{"compound": "NiCo2Fe3", "space_group": "Cmmm, No. 65", "method": "GGA-PBE", "E_f [eV per atom]": -0.02}
{"compound": "Li3CsS2", "space_group": "P-3m1, No. 164", "system": "-1% biaxial strain in the (0001) plane", "method": "PW91", "electron effective mass [m_e]": 0.44}
{"compound": "FeCa2SbO6", "space_group": "P2_1/m, No. 11", "method": "GGA-PBE", "remark": "not the ground state", "average volume per atom [Å3/atom]": 12.1}
{"compound": "AgMn3Cr4O12", "space_group": "Im-3, No. 204", "method": "PBE+U", "largest local magnetic moment (spin contribution) [Bohr magnetons]": 3.950}
{"compound": "ZnCdCa2O4", "space_group": "P4/mmm, No. 123", "method": "SevenNet-0 (machine-learned potential)", "c44 [GPa]": 60.68}
{"compound": "GaAuSe2", "space_group": "P4/nmm, No. 129", "method": "MACE-MPA-0 (machine-learned potential)", "remark": "doubtful: it includes the strain energy of another functional's geometry", "E_f [eV per atom]": -0.18}
{"compound": "ZnAg2GeS4", "space_group": "I-4, No. 82", "system": "-0.75% biaxial strain in the (001) plane", "lab value": "unstrained ZnAg2GeS4 (tetragonal, I-42m): band gap 2.5 eV", "method": "HSE06@PBE", "computed smallest valence-to-conduction band gap at the same k-point [eV]": 2.088}
{"compound": "Ba2TiPbO6", "space_group": "Amm2", "method": "MACE-MPA-0+D3(BJ) (machine-learned potential)", "incompressibility [GPa]": 96}
{"compound": "Al3LaO6", "space_group": "R3, No. 146", "method": "GGA-PBE", "remark": "without LO-TO splitting", "highest Γ-point phonon frequency [1/cm]": 724}
{"compound": "SnZrBa2O6", "space_group": "Fm-3m, No. 225", "method": "mBJ", "electron effective mass [m_e]": 0.45}
{"compound": "trigonal Te", "system": "+3.6% biaxial strain in the (0001) plane, other dimensions held", "method": "PBE+D3(BJ)", "frequency of the lowest Γ-point optical mode (negative values denote imaginary frequencies) [1/cm]": 81.99}
{"compound": "Fe4Li2OF8", "space_group": "Cc, No. 9", "method": "PBE+U", "average volume per atom [Å3/atom]": 11.9}
{"compound": "WVN2", "space_group": "Pmm2, No. 25", "system": "+2.4% biaxial strain in the (001) plane", "method": "TPSS", "electronic DOS in a window of about ±0.2 eV centered on the Fermi energy [states/eV per atom]": 0.493}
{"compound": "GaInS2", "space_group": "I222, No. 23", "method": "MACE-MPA-0 (machine-learned potential)", "average volume per atom [Å3/atom]": 24.3}
{"compound": "SnSi5C6", "space_group": "P3m1, No. 156", "system": "-0.8% biaxial strain in the (0001) plane", "method": "GFN1-xTB (tight binding)", "electron effective mass [m_e]": 0.84}
{"compound": "Li4Cl3Br", "space_group": "C2/m, No. 12", "system": "-2.4% biaxial strain in the (010) plane", "method": "PBE0@PBE", "computed smallest valence-to-conduction band gap at the same k-point [eV]": 7.934}